{"compound": "AgSc2AsSe2", "space_group": "I-4m2", "method": "DFT-HSE06", "formation energy per atom [eV/atom]": -1.15}
{"compound": "Ti2Mo2CN3", "space_group": "Imm2", "method": "PET-OMat-S (machine-learned potential)", "softest optical mode frequency at q = 0 (negative if unstable) [cm^-1]": -96.16}
{"compound": "CsRbLi2HfSe4", "space_group": "P2", "method": "DFT-HSE06", "computed direct band gap [eV]": 3.700}
{"compound": "La2PdCu", "space_group": "P4/mmm", "method": "DFT-PBEsol", "formation energy per atom [eV/atom]": -0.38}